Calculations on BiScO2S (P3m1) with r²SCAN yield a density of 6.62 g/cm^3, a formation energy with respect to competing phases of 206 meV atom⁻¹ and a cohesive energy of 5.08 eV/atom.
With r2SCAN+rVV10, we obtain for CsBi2Br7 (P-1) a density of 5.15 g/cm^3, a formation energy with respect to competing phases of 0 meV atom⁻¹ and a cohesive energy of 2.72 eV/atom.
Calculations on cesium rubidium potassium iodide (Cs2RbKI4) (Pmm2) with r2SCAN+rVV10 yield a density of 4.29 g/cm^3, a formation energy with respect to competing phases of 19 meV atom⁻¹ and a cohesive energy of 2.87 eV/atom.
Calculations on rutile SnO2 (P42/mnm) with r²SCAN yield a density of 6.90 g/cm^3, a formation energy with respect to competing phases of -471 meV atom⁻¹ and a cohesive energy of 4.85 eV/atom. In the lab, SnO2 (P42/mnm) shows a density of 6950 kg/m³ (tetragonal, 293 K) and a cohesive energy of 4.76 eV per atom (heats of formation).
Calculations on thorium beryllium aluminum silicide (Th2BeAlSi2) (Imm2) with r²SCAN yield a density of 7.56 g/cm^3, a formation energy with respect to competing phases of 6 meV atom⁻¹, a cohesive energy of 5.40 eV/atom and a Fermi-level density of states of 0.46 per eV per atom.
With r2SCAN+rVV10, we obtain for Pt2TeSe (R3m) a density of 11.67 g/cm^3, a formation energy with respect to competing phases of 53 meV atom⁻¹, a cohesive energy of 4.69 eV/atom and a Fermi-level density of states of 0.48 per eV per atom.
Calculations on the Fe-Ni-Rh compound Fe2NiRh (I4/mmm) with r²SCAN yield a density of 9.10 g/cm^3, a cohesive energy of 4.97 eV/atom and a Fermi-level density of states of 0.801 per eV per atom.
Calculations on antimony oxybromide (Pmn21) with r2SCAN+rVV10 yield a density of 5.88 g/cm^3 and a cohesive energy of 3.49 eV/atom.